Simulation summary

[r²SCAN+rVV10 with HSE06 band edges] CdTe (cadmium telluride), scandium-for-cadmium substitution, chemical potentials referenced to the elemental phases (remark: not checked against measurements): defect formation enthalpy with the Fermi energy at midgap = -1.53 eV, thermodynamically stable charge state at E_F = E_VBM + E_g/2 = 1 e
[rev-vdW-DF2 with HSE06 band edges] ordered AlSb0.125As0.875 [F-43m], fluorine-for-antimony substitution, ordered alloy, elemental reference states for all atomic chemical potentials (remark: not checked against measurements): defect formation enthalpy with the Fermi energy at midgap = -2.68 eV, thermodynamically stable charge state at E_F = E_VBM + E_g/2 = 0.00 e
[r²SCAN with HSE06 band edges] ordered In0.25Al0.75P [P-43m], bismuth-for-aluminum substitution, ordered alloy, elemental reference states for all atomic chemical potentials (remark: not checked against measurements): defect formation enthalpy with the Fermi energy at midgap = 3.12 eV, thermodynamically stable charge state at E_F = E_VBM + E_g/2 = 0.00 e
[HSE06] luzonite-type Ga0.75Al0.25As, tungsten-for-aluminum substitution, ordered alloy, elemental reference states for all atomic chemical potentials (remark: a hybrid suits this metal reservoir poorly; not checked against measurements): defect formation enthalpy with the Fermi energy at midgap = 3.88 eV, thermodynamically stable charge state at E_F = E_VBM + E_g/2 = 1 e, formation energy at the VBM for charge state +1 = 3.04 eV, formation energy at the VBM for charge state 0 = 4.06 eV, formation energy at the VBM for charge state -1 = 5.52 eV
[rev-vdW-DF2 with HSE06 band edges] Al7BN8 [Cm], nickel-for-aluminum substitution, ordered alloy, 4-fold N-coordinated 4b site, mean host bond length 1.90 Å, pure-element chemical potentials (remark: not checked against measurements): defect formation enthalpy with the Fermi energy at midgap = 4.92 eV, thermodynamically stable charge state at E_F = E_VBM + E_g/2 = -1 e
[r²SCAN with HSE06 band edges] rhombohedral BaTiO3 [R3m], Au on Ba's site, with the pure elements as reservoirs (remark: not checked against measurements): defect formation enthalpy with the Fermi energy at midgap = 8.73 eV, thermodynamically stable charge state at E_F = E_VBM + E_g/2 = -1 e
[HSE06] PbZrO3 [Pbam], Si on Pb's site, on the 4g site with 4 O neighbours at a mean 2.50 Å, with the pure elements as reservoirs (remark: a lower state may be missing; not checked against measurements): defect formation enthalpy with the Fermi energy at midgap = -2.29 eV, thermodynamically stable charge state at E_F = E_VBM + E_g/2 = 2 e, formation energy at the VBM for charge state +2 = -6.22 eV, formation energy at the VBM for charge state 0 = -0.39 eV, formation energy at the VBM for charge state -2 = 7.20 eV
[rev-vdW-DF2 with HSE06 band edges] ordered Mg0.5Zn0.5O [Pmc21], phosphorus-for-zinc substitution, ordered alloy, elemental reference states for all atomic chemical potentials (remark: an unsure finite-size correction; not checked against measurements): defect formation enthalpy with the Fermi energy at midgap = -1.04 eV, thermodynamically stable charge state at E_F = E_VBM + E_g/2 = 3 e
[HSE06] zircon-type ZrSiO4, beryllium-for-silicon substitution, chemical potentials referenced to the elemental phases (remark: not checked against measurements): defect formation enthalpy with the Fermi energy at midgap = 2.89 eV, thermodynamically stable charge state at E_F = E_VBM + E_g/2 = -2 e, formation energy at the VBM for charge state +2 = 5.12 eV, formation energy at the VBM for charge state +1 = 5.31 eV, formation energy at the VBM for charge state 0 = 6.48 eV, formation energy at the VBM for charge state -1 = 7.77 eV
[r²SCAN+rVV10 with HSE06 band edges] clausthalite (lead(II) selenide), gallium-for-lead substitution, chemical potentials referenced to the elemental phases (remark: not checked against measurements): defect formation enthalpy with the Fermi energy at midgap = 0.86 eV, thermodynamically stable charge state at E_F = E_VBM + E_g/2 = 1 e
[r²SCAN with HSE06 band edges] rhombohedral LAO [R-3c], interstitial molybdenum atom, best-case growth conditions for incorporation, μ_Mo = 0 eV with the elemental standard state as zero (remark: a lower state may be missing; not checked against measurements): defect formation enthalpy with the Fermi energy at midgap = 8.48 eV
[r²SCAN with HSE06 band edges] YAl3N4 [Cm], Cd on Y's site, an ordered alloy, with the pure elements as reservoirs (remark: not checked against measurements): defect formation enthalpy with the Fermi energy at midgap = 3.83 eV, thermodynamically stable charge state at E_F = E_VBM + E_g/2 = -1 e
[HSE06] ordered InAs0.25P0.75 [P-43m], interstitial gold atom, ordered alloy, elemental reference states for all atomic chemical potentials (remark: a lower state may be missing; not checked against measurements): defect formation enthalpy with the Fermi energy at midgap = 1.60 eV, thermodynamically stable charge state at E_F = E_VBM + E_g/2 = 1 e, formation energy at the VBM for charge state +1 = 1.03 eV
[HSE06] Ga7AlAs8 [F-43m], interstitial Mn, an ordered alloy, with the pure elements as reservoirs (remark: a lower state may be missing; a hybrid suits this metal reservoir poorly; not checked against measurements): defect formation enthalpy with the Fermi energy at midgap = 1.07 eV, thermodynamically stable charge state at E_F = E_VBM + E_g/2 = 2 e, formation energy at the VBM for charge state +2 = -0.41 eV, formation energy at the VBM for charge state +1 = 0.71 eV
[r²SCAN+rVV10 with HSE06 band edges] Bi3SbTe6 [R-3m], hydrogen-for-tellurium substitution, at the 6c position of the ordered alloy, a site surrounded by 3 Bi at 3.07 Å on average, with chemical potentials set to their elemental values (remark: not checked against measurements): defect formation enthalpy with the Fermi energy at midgap = 1.90 eV, thermodynamically stable charge state at E_F = E_VBM + E_g/2 = 1 e
[r²SCAN with HSE06 band edges + a polaron self-interaction correction] rutile GeO2 [P42/mnm], Cd on Ge's site, with the pure elements as reservoirs (remark: not checked against measurements): defect formation enthalpy with the Fermi energy at midgap = 5.76 eV, thermodynamically stable charge state at E_F = E_VBM + E_g/2 = -1 e
[HSE06] BiSbTe3 [P2/m], phosphorus-for-bismuth substitution, ordered alloy, elemental reference states for all atomic chemical potentials (remark: an unsure finite-size correction; not checked against measurements): defect formation enthalpy with the Fermi energy at midgap = 1.18 eV, thermodynamically stable charge state at E_F = E_VBM + E_g/2 = 0.00 e, formation energy at the VBM for charge state 0 = 1.18 eV
[r²SCAN+rVV10 with HSE06 band edges] ordered GeSe0.25S0.75 [P-1], gadolinium-for-germanium substitution, chemically ordered alloy, 2i position bonded to 3 sulfur atoms at 2.44 Å on average, referenced to the pure elemental phases (remark: not converged with the cell's size; the guest's 4f shell is frozen; not checked against measurements): defect formation enthalpy with the Fermi energy at midgap = -4.00 eV, thermodynamically stable charge state at E_F = E_VBM + E_g/2 = 1 e
[HSE06] wurtzite cadmium selenide, calcium-for-cadmium substitution, chemical potentials referenced to the elemental phases (remark: not checked against measurements): defect formation enthalpy with the Fermi energy at midgap = -2.15 eV, thermodynamically stable charge state at E_F = E_VBM + E_g/2 = 0.00 e, formation energy at the VBM for charge state 0 = -2.15 eV
[rev-vdW-DF2 with HSE06 band edges] antimonselite (antimony triselenide), oxygen-for-selenium substitution, Wyckoff position 4c, 3-fold coordinated by Sb, mean distance 2.76 Å, elemental reservoirs (remark: a lower state may be missing; not checked against measurements): defect formation enthalpy with the Fermi energy at midgap = -1.14 eV, thermodynamically stable charge state at E_F = E_VBM + E_g/2 = 0.00 e
[r²SCAN+rVV10 with HSE06 band edges] 2H-molybdenum diselenide, iron-for-molybdenum substitution, at the chemical-potential limit giving the lowest formation energy, Δμ(Fe) = -0.64 eV, Δμ(Mo) = -1.89 eV (elemental references) (remark: not checked against measurements): defect formation enthalpy with the Fermi energy at midgap = 1.69 eV
[r²SCAN with HSE06 band edges] sphalerite (zinc sulphide), potassium-for-zinc substitution, chemical potentials referenced to the elemental phases (remark: not converged with the cell's size; not checked against measurements): defect formation enthalpy with the Fermi energy at midgap = 1.60 eV, thermodynamically stable charge state at E_F = E_VBM + E_g/2 = -1 e
[HSE06] rutile titania, iron-for-titanium substitution, chemical potentials referenced to the elemental phases (remark: a hybrid suits this metal reservoir poorly; not checked against measurements): defect formation enthalpy with the Fermi energy at midgap = 5.18 eV, thermodynamically stable charge state at E_F = E_VBM + E_g/2 = -1 e, formation energy at the VBM for charge state +3 = 4.58 eV, formation energy at the VBM for charge state 0 = 6.24 eV, formation energy at the VBM for charge state -1 = 6.89 eV, formation energy at the VBM for charge state -2 = 9.49 eV
[rev-vdW-DF2 with HSE06 band edges] 1T-HfS2 [P-3m1], Li on Hf's site, with the pure elements as reservoirs (remark: not checked against measurements): defect formation enthalpy with the Fermi energy at midgap = 4.08 eV, thermodynamically stable charge state at E_F = E_VBM + E_g/2 = -3 e